## monoclinic Ti3Mo5 (C2, #5)
GGA-PBEsol results
density of states within about 0.2 eV of the Fermi level: 0.905 states/eV per atom
shear modulus (Hill average): 69.91 GPa
Young's modulus (Hill average): 188.6 GPa
Poisson's ratio (Hill average): 0.349
longitudinal speed of sound in a polycrystal: 5.977 km/s
transverse speed of sound in a polycrystal: 2.879 km/s

## hexagonal HfCuGe (P63/mmc, #194)
WC results
density of states within about 0.2 eV of the Fermi level: 0.366 states/eV per atom

## tetragonal Ge2C (I-4m2, #119)
GGA-PBEsol results
density of states within about 0.2 eV of the Fermi level: 0.065 states/eV per atom

## orthorhombic BaSrSnGe (Amm2, #38)
DFT-LDA results
density of states within about 0.2 eV of the Fermi level: 0.372 states/eV per atom
mean Fermi velocity: 3.912 10⁵ m/s

## orthorhombic Co2N (Pnnm, #58), +1.6% biaxial strain in the (001) plane
r2SCAN+rVV10 results
density of states within about 0.2 eV of the Fermi level: 0.797 states/eV per atom
energy relative to the unstrained cell: 5.744 meV/atom
mean in-plane stress, positive in tension: 6.463 GPa

## YPd6Ga (P4/mmm)
optB88-vdW results
density of states within about 0.2 eV of the Fermi level: 0.662 states/eV per atom

## AlBNSb (Pmm2)
HISS+SOC results
density of states within about 0.2 eV of the Fermi level: 0.183 states/eV per atom
mean Fermi velocity: 8.881 10⁵ m/s

## Sr2Ag3In (Cm), on the lattice of Ba2Ag3In
GGA-PBEsol results
density of states within about 0.2 eV of the Fermi level: 0.588 states/eV per atom
Drude plasma energy (mean over directions): 3.361 eV
resistivity times mean free path, ρλ (mean over directions): 20.95 10⁻¹⁶ Ω m²

## tetragonal CaMg2Cd3 (P4/mmm, #123)
DFT-LDA results
density of states within about 0.2 eV of the Fermi level: 0.365 states/eV per atom

## rhombohedral Rh (R-3m, #166)
AM05 results
density of states within about 0.2 eV of the Fermi level: 1.516 states/eV per atom
mean Fermi velocity: 4.021 10⁵ m/s

## monoclinic Y2Sc2Se3S (Pm, #6)
r2SCAN+rVV10 results
density of states within about 0.2 eV of the Fermi level: 0.225 states/eV per atom

## Mo3Cu (Pm-3n)
HSE06 hybrid DFT results
remark: doubtful: the average over energy may be far from the value at the Fermi level itself, and can even change the other way
density of states within about 0.2 eV of the Fermi level: 0.693 states/eV per atom

## W4NiGaC2 (P-6m2), on the lattice of V4NiGaC2
vdW-DF-cx results
density of states within about 0.2 eV of the Fermi level: 0.747 states/eV per atom

## tetragonal CaPtSn (P4/nmm, #129)
HSE12s results
density of states within about 0.2 eV of the Fermi level: 0.457 states/eV per atom

## tetragonal Cd2SnSiSb4 (I-42m, #121)
GGA-PBEsol results
density of states within about 0.2 eV of the Fermi level: 0.145 states/eV per atom
shear modulus (Hill average): 18.05 GPa
Young's modulus (Hill average): 47.94 GPa
elastic constant C11: 62.34 GPa
elastic constant C12: 38.01 GPa
elastic constant C13: 38.31 GPa

## tetragonal SrCaLa2Au (P4/mmm, #123), on the lattice of SrCaLa2Rh
GGA-PBEsol results
density of states within about 0.2 eV of the Fermi level: 1.391 states/eV per atom
Drude plasma energy (mean over directions): 3.011 eV
Drude plasma energy (in the basal plane): 2.972 eV
Drude plasma energy (along c): 3.087 eV
resistivity times mean free path, ρλ (mean over directions): 17.75 10⁻¹⁶ Ω m²
resistivity times mean free path, ρλ (in the basal plane): 18.84 10⁻¹⁶ Ω m²

## tetragonal Nb4CuSn (I422, #97), on the lattice of Nb4CuGa
AM05 results
density of states within about 0.2 eV of the Fermi level: 0.732 states/eV per atom

## cubic MgSn (Pm-3m, #221), on the lattice of InSn
vdW-DF3-opt2 results
density of states within about 0.2 eV of the Fermi level: 0.516 states/eV per atom

## rhombohedral GeSc2SeTe3 (R3m, #160)
SCAN results
density of states within about 0.2 eV of the Fermi level: 0.106 states/eV per atom

## tetragonal SrAu2Te2 (I4/mmm, #139)
vdW-DF3-opt2 results
density of states within about 0.2 eV of the Fermi level: 0.175 states/eV per atom

## cubic AuAgCuZn (F-43m, #216)
r2SCAN meta-GGA results
density of states within about 0.2 eV of the Fermi level: 0.267 states/eV per atom
mean Fermi velocity: 13.12 10⁵ m/s
Drude plasma energy (mean over directions): 9.109 eV
resistivity times mean free path, ρλ (mean over directions): 7.901 10⁻¹⁶ Ω m²

## Nb8Tl (Fmmm), on the lattice of Nb8Al
r2SCAN+D3(BJ) results
density of states within about 0.2 eV of the Fermi level: 0.822 states/eV per atom

## orthorhombic MoNi3 (Pmmn, #59)
AM05 results
density of states within about 0.2 eV of the Fermi level: 0.787 states/eV per atom

## tetragonal Ta2WAl (P4/mmm, #123)
LAK results
density of states within about 0.2 eV of the Fermi level: 0.487 states/eV per atom
mean Fermi velocity: 3.599 10⁵ m/s